DFT results

Zn2MgS3 [P31m, #157], As(S) defect (next to 4 Zn), 1 out of 18 | PBEsol (remark: doubtful: the moment doesn't fit the electron count, so bands are partly filled on this k-mesh) | total spin magnetic moment of the cell 0.762 μB | largest on-site spin moment 0.171 μB